First-principles data

Within DFT-HSE06, K4SiS4 in P42/nmc is found to have a calculated Eg^dir of 4.05 eV and a calculated Eg^SOC of 4.05 eV.
Within r2SCAN+U shifted to the HSE06 gap, tetragonal Na₂UTaO₆ in P4mm is found to have a refractive index extrapolated to infinite wavelength of 1.96, a high-frequency dielectric constant ε∞ of 3.84, an index of refraction at 589 nm of 2.00, a zero-frequency electronic birefringence Δn(0) of 0.007, a Δn(589 nm) of 0.005 and an Abbe's number of 29.
rhombohedral Sc₃HfZr₄N₈ in R3̄m was studied in DFT-r2SCAN, where its reflectivity for light of wavelength 450 nm equals 4 %, its reflectivity for light of wavelength 550 nm equals 83 %, its reflectivity for light of wavelength 633 nm equals 89 % and its reflectivity for light of wavelength 650 nm equals 90 %.
rhombohedral Ba₂Zn₁₅Al₂ in R3̄m was studied in DFT-r2SCAN, where its ΔHf equals -0.2 eV per atom.
Within DFT-r2SCAN, La2Pd4InAl in P-3m1 is found to have a La 5d orbital occupancy per atom of 2.0, an occupied La 5d band center relative to the Fermi level of -2.48 eV, a La 4f orbital occupancy per atom of 0.2, an occupied La 4f band center relative to the Fermi level of -2.37 eV, a Pd 4d orbital occupancy per atom of 9.3 and an occupied Pd 4d band center relative to the Fermi level of -3.31 eV.
BaSrAg2In2 in P-3m1 was studied in DFT-r2SCAN, where its density of states at the Fermi energy equals 0.66 per eV per atom.
orthorhombic ordered LaIn₀.₅Al₂.₅ in Amm2 was studied in DFT-r2SCAN, where its unscreened Drude plasma energy equals 3.45 eV, its smallest principal Drude plasma energy ħω_p equals 2.62 eV, its lowest plasmon energy equals 12.95 eV, its localized surface plasmon resonance quality factor −ε1/ε2 at 633 nm equals 0.25, its solar-weighted absorptance of an optically thick sample equals 38 % and its visible light transmission (VLT) through a 10 nm film equals 17 %.
tetragonal HfZrON₂ in I4mm was studied in DFT-r2SCAN, where its calculated Eg^dir equals 2.51 eV and its calculated Eg^SOC equals 2.18 eV.
monoclinic CuTi₂Se₄ in C2/m was studied in DFT-r2SCAN, where its minimum titanium–selenium bond distance d_min equals 2.55 Å and its minimum copper–selenium bond distance d_min equals 2.57 Å.
Within DFT-r2SCAN, LiHfAl6 in P4/mmm is found to have an ε′(633 nm) of 5.1 and an optical dielectric constant (imaginary part, 633 nm) of 33.
tetragonal Ba₄AgIn in P4/mmm was studied in DFT-r2SCAN, where its volume per atom equals 47 Å³/atom.
Within r2SCAN+rVV10, LiSrTmCl6 in P-31c is found to have a volume per atom of 26 Å³/atom.
Within DFT-r2SCAN, monoclinic La₈PtCu₂ in C2/m is found to have a ΔHf of -0.3 eV per atom.
Within r2SCAN+rVV10, monoclinic Sc₃SbTe₂ in C2/c is found to have a second-order elastic constant C44 of 55.8 GPa, a second-order elastic constant C55 of 55.1 GPa, a second-order elastic constant C66 of 40.3 GPa, a second-order elastic constant C15 of -20.5 GPa, a second-order elastic constant C25 of 22.1 GPa and a second-order elastic constant C35 of 1.0 GPa.
Hf5N4 in R-3m was studied in DFT-r2SCAN, where its mean Bader atomic volume of hafnium equals 13.5 Å³ and its mean Bader atomic volume of nitrogen equals 12.0 Å³.
Within DFT-r2SCAN, orthorhombic Sc₆Ru₅Sn in Immm is found to have a ΔHf of -0.6 eV per atom.